DFT results

- amorphous SiO2 surface model (OH coverage = 4.1 nm⁻²), band of the Si-O stretch of O bonded to Mo and Si (mixed with the antisymmetric Mo-O stretch of O bonded to Mo and Si; one mode per cell) at the reacting site after the step O-H* + O-MoOCl3* → (O)2MoOCl2* + HCl (earlier: MoOCl4 binds at O-H and loses Cl as HCl), cell area 1.5 nm²: rev-vdW-DF2 (remark: such values missed their lab check in r2SCAN+rVV10; one small patch, and a learned potential made the glass; the product may have lower forms) harmonic wavenumber 880 cm-1
- β-Si3N4(0001) with 6.0 NH2 and 6.0 NH per nm², band of the N-H stretch of hydrogen-bonded NH2 bonded to Si (one mode per cell) at the reacting site before the step N-HfCl(NH2)2* + NH3 → N-Hf(NH2)3* + HCl (earlier: HfCl4 binds at N-H and loses Cl as HCl, then NH3 replaces the grafted group's Cl with NH2, releasing HCl (twice)), 1.5 nm² cell: rev-vdW-DF2 (remark: such values missed their lab check in r2SCAN+rVV10) harmonic wavenumber 3154 cm-1
- bare Ru(0001), band of the rock of CH3 bonded to Ga (the lower in wavenumber of 2 such; 3 modes per cell) at the reacting site after the step GaMe3 → GaMe2* + Me*, 1.0 nm² cell: r²SCAN+rVV10 (remark: such values missed their lab check in r2SCAN+rVV10; the product may have lower forms) harmonic wavenumber (intensity-weighted mean) 657 cm-1, harmonic wavenumber with D in place of H 495 cm-1
- hydroxylated monoclinic HfO2(-111), with 2.3 terminal OH and 2.3 bridging OH per nm², band of the symmetric stretch of H bonded to Hf and Si (mixed with the antisymmetric stretch of H bonded to Hf and Si; 2 modes per cell) at the reacting site after the step O-H* + SiH3(NSi2H6) → O-SiH3* + disilazane, 1.3 nm² cell: DFT-PBEsol (remark: such values missed their lab check in r2SCAN+rVV10; the product may have lower forms) harmonic wavenumber (intensity-weighted mean) 1280 cm-1
- wurtzite AlN in P63mc, Si on Al's site next to a vacancy of N, charge -1, Cs symmetry, local vibrational mode: the highest of 2, mostly of atoms other than the defect's Si, in a phonon gap: DFT (r2SCAN) (remark: its lab check passed, but had no case like this) harmonic wavenumber 602 cm-1, harmonic wavenumber (³⁰Si in place of ²⁸Si at the defect's Si) 601 cm-1, harmonic wavenumber (¹⁵N in place of ¹⁴N at an N 1.86 Å from the defect's Si) 598 cm-1
- wurtzite GaN in P63mc, O on N's site next to interstitial F, charge 0, Cs symmetry, local vibrational mode: the 3rd highest of 5, mainly a stretch of Ga-F, in a phonon gap: RPBE at r²SCAN's lattice (remark: its lab check passed, but had no case like this) harmonic wavenumber (72-site cell, one k-point) 431 cm-1
- otherwise clean Si(001)-2×1 whose top layer is Ge, band of the symmetric Si-H stretch of SiH2 bonded to two Ge (one mode per cell) at the reacting site before the step SiH2* → SiH* + H* (bridging neighbouring atoms of two dimers in one row (Ge and Ge)), cell area 2.4 nm²: rev-vdW-DF2 harmonic wavenumber 2066 cm-1
- amorphous InGaZnO4 surface model (OH coverage = 6.9 nm⁻²), band of the symmetric Ga-C stretch of CH3 bonded to Ga (one mode per cell) at the reacting site before the step O-GaMe2* + H2O → O-GaMe(OH)* + CH4 (earlier: GaMe3 binds at O-H and loses Me as CH4), cell area 1.2 nm²: rev-vdW-DF2 (remark: such values missed their lab check in r2SCAN+rVV10; one small patch, and a learned potential made the glass) harmonic wavenumber 515 cm-1
- corundum (Al2O3), substitutional Be impurity at the Al site, charge 0, C1 but nearly C3 symmetry, local vibrational mode: the only one: HSE06 at r²SCAN's lattice (remark: its lab check passed, but had no case like this; may lie within the host's longitudinal optical band) harmonic wavenumber 922 cm-1